With SCAN+rVV10, we obtain for GaAl5P5As (Cm) (-1% biaxial strain in the (001) plane) a volume per atom of 20.4 Å³ per atom. Calculations on Ga3Al2As3P2 (Cm) (+0.75% shear strain between [001] and [010]) with MACE-MPA-0 (machine-learned potential) yield a strain energy per atom of 0.205 meV per atom and a tangential stress of 0.392 GPa. Calculations on TaVIr2 (I-4m2) with HSE06 yield a C13 of 218.7 GPa, a C33 of 442.1 GPa, a C44 of 98.66 GPa, a Hill-averaged Poisson ratio of 0.374, a vL (polycrystal) of 4.907 km s⁻¹ and a transverse elastic wave velocity in the polycrystal of 2.203 km s⁻¹. With BLYP, we obtain for ruthenium copper phosphide (RuCuP) (F-43m) (on the lattice of RuPdP) (remark: without LO-TO splitting) an ω_max(Γ) of 276 cm-1. With optB86b-vdW, we obtain for the Ba-Ag-Ga compound BaAg3Ga (I4mm) a computed Eg of 0.00 eV. With r2SCAN, we obtain for Ac2NSeI (C2/m) an average nearest-neighbor distance around Se (CN = 5) of 3.166 Å. With PET-MAD-S 1.6 (machine-learned potential), we obtain for the La-Au-Ga compound LaAuGa2 (R-3m) (+3% biaxial strain in the (0001) plane) a volume per atom of 22.8 Å³ per atom. Calculations on rutile SnO2 (P42/mnm) (-1.2% biaxial strain in the (100) plane) with r2SCAN yield a minimum optical phonon frequency ω_min at the Γ point (imaginary modes negative) of 115.4 cm-1. With MACE-MPA-0 (machine-learned potential), we obtain for Mo4Rh (R-3m) a minimum optical phonon frequency ω_min at the Γ point (imaginary modes negative) of 20.36 cm-1. Calculations on the Ta-Pd-Rh-Al compound Ta2PdRh3Al2 (I4mm) with PET-OMAD-S (machine-learned potential) yield a volume per atom of 14.4 Å³ per atom. Calculations on Al4P3As (P-4m2) (-1.6% uniaxial strain along [100]) with r2SCAN yield a volume per atom of 20.9 Å³ per atom. With r2SCAN+D3(BJ), we obtain for TlGaSSe (P63mc) a D_calc of 6.214 g/cm³, a mean nearest-neighbour (NN) spacing of 2.516 Å, a lattice parameter a of 3.818 Å and a ⟨dNN⟩ (Tl site, 4-fold coordination) of 2.650 Å. Calculations on CuAlSeS (Pm) with HSE06 (remark: doubtful: it includes the strain energy of another functional's geometry) yield a mixing enthalpy with respect to P42/m CuAlSe2 and P42/m CuAlS2 of 1.319 meV per atom. With MACE-MPA-0 (machine-learned potential), we obtain for Mg3CdGe8 (R-3m) a G_VRH of 16.39 GPa, a modulus of elasticity (Hill average) of 44.35 GPa, a C11 of 75.09 GPa, a C12 of 33.38 GPa, a C13 of 40.56 GPa and a C33 of 73.34 GPa. Calculations on Ga4PAs2Sb (I-4) (-1% uniaxial strain along [110]) with HSE06 yield a volume per atom of 23.5 Å³ per atom. Calculations on indium aluminum gallium sulfide (In2AlGaS4) (C2) with LDA yield an E_form of -0.68 eV atom⁻¹. With r2SCAN, we obtain for HgZnSeS (Cc) a minimum optical phonon frequency ω_min at the Γ point (imaginary modes negative) of 32.35 cm-1. With SevenNet-0 (machine-learned potential), we obtain for the Mn-Ni-Ga compound MnNi3Ga2 (P-3m1) a volume per atom of 12.2 Å³ per atom. With r2SCAN, we obtain for Rb2AuLiSe2 (C2/m) an E_form of -1.07 eV atom⁻¹. With PBEsol, we obtain for B5N4As (I-4) a computed lowest direct bandgap of 3.248 eV. With r2SCAN, we obtain for titanium aluminum nitride (TiAlN2) (I41/amd) a phonon resistivity ρph perpendicular to c at T = 300 K of 13.81 micro-ohm cm, a phonon-limited electrical resistivity ρc at 300 K of 52.37 micro-ohm cm, a λ of 0.481 and a mean free path of electrons at 300 K of 9.446 nm. Calculations on Rb2PbZnF6 (Fm-3m) (at 5 GPa) with HSE06+BSE yield a binding energy Eb of the lowest-energy direct exciton of 1.097 eV, a lowest bright exciton energy of 5.232 eV and a n(589 nm) with excitonic effects of 1.722. Calculations on Li2PbGeS3Se (Cm) with PBEsol yield a volume per atom of 21.0 Å³ per atom. With r2SCAN, we obtain for the Y-Au-Zn-In compound YAuZnIn (F-43m) a D_calc of 9.488 g/cm³, a mean nearest-neighbour (NN) spacing of 2.981 Å, a lattice parameter a of 6.884 Å and a ⟨dNN⟩ (Y site, 8-fold coordination) of 2.981 Å. With PBEsol, we obtain for the Ta-Mo compound Ta3Mo4 (R3m) an E_form of -0.14 eV atom⁻¹. Calculations on Ag2B2TeS2Se (C2) (+2.4% biaxial strain in the (001) plane) with PBEsol yield a minimum optical phonon frequency ω_min at the Γ point (imaginary modes negative) of 32.00 cm-1, a relative permittivity εr (electronic contribution, averaged over directions) of 9.741 and a polarization-averaged long-wavelength refractive index of 3.121. With PBEsol on HSE06 bands with spin–orbit coupling, we obtain for magnesium zinc oxide (Mg3ZnO4) (P-6m2) (+1.5% biaxial strain in the (0001) plane) an isotropic average of the electron mobility at T = 300 K of 241.9 cm²/(V s), a mean μe in the strained plane at 300 K of 250.7 cm²/(V s) and an out-of-plane component of the electron mobility μn under in-plane strain (300 K) of 224.3 cm²/(V s). With r2SCAN, we obtain for CdAlGaSe3Te (P1) (+3% biaxial strain in the (100) plane) a minimum optical phonon frequency ω_min at the Γ point (imaginary modes negative) of 57.80 cm-1, a relative permittivity εr (electronic contribution, averaged over directions) of 6.368 and a polarization-averaged long-wavelength refractive index of 2.523. With r2SCAN+D3(BJ), we obtain for calcium lanthanum phosphide (Ca2LaP2) (R-3m) an E_form of -1.32 eV atom⁻¹. With PBEsol+DMFT, we obtain for potassium scandium ruthenium oxide (K2ScRuO6) (Fm-3m) a largest long-lived d-shell local moment in the paramagnetic state of 0.364 Bohr magnetons, a largest equal-time local magnetic moment of any d shell of 1.734 Bohr magnetons and a m*/m_band of 1.196. Calculations on Ga5N2PAs2 (Cm) with PET-OMat-S (machine-learned potential) yield an E_form of -0.21 eV atom⁻¹. Experimentally, PdS2 (orthorhombic, Pbca) has a density of 4.71 g/cm³. With r2SCAN+D3(BJ), we obtain for 1T-PdS2 (P-3m1) a D_calc of 5.439 g/cm³, a mean nearest-neighbour (NN) spacing of 2.393 Å, a lattice parameter a of 3.556 Å, a lattice constant c of 4.754 Å and a ⟨dNN⟩ (S site, 3-fold coordination) of 2.393 Å.